Formula & System & Theory & Remark & Result \\
\hline
amorphous InGaZnO4 of low density (4.75 g/cm³) & O atom (neighbours Zn at 1.87 Å (which has 4 O), In at 2.04 Å (5 O), In at 2.10 Å (4 O); 2.84 Å from the defect) at interstitial H (charge -1; as H on metal; nearest metals In at 1.7 Å, Ga at 2.8 Å, Ga at 3.5 Å and Zn at 3.7 Å) & LAK on r²SCAN geometries & such values missed their lab check; a learned potential made the glass; usually not the lowest form at this charge & C_Q (e²qQ/h) of ¹⁷O 3.88 MHz; η (EFG) 0.22 \\
amorphous phase of In-Ga-Zn-O with 1:1:4 cation stoichiometry & O atom (bonded to 2 Ga and 1 Zn; to 2 Ga and 2 Zn without the defect; 3.34 Å from the defect) at an O vacancy holding one H (charge -1; as H on metal; the missing O was bonded to 1 In and 2 Zn; nearest metals Zn at 1.9 Å, Zn at 1.9 Å, In at 2.5 Å, Zn at 3.0 Å and Ga at 3.1 Å) & HSE06 on r²SCAN geometries & such values missed their lab check; a learned potential made the glass; metals trap two of the electrons, and in HSE06 such forms are almost never as stable as charge +1; includes a lasting rearrangement of the glass & C_Q (e²qQ/h) of ¹⁷O 5.51 MHz \\
amorphous ternary oxide containing indium and gallium in a mole ratio of 1 to 1 & O atom (bonded to 2 In and 2 Ga at 1.93 to 2.15 Å), defect-free quenched configuration #1 & r2SCAN & such values missed their lab check; a learned potential made the glass & C_Q (e²qQ/h) of ¹⁷O -1.81 MHz; η (EFG) 0.67 \\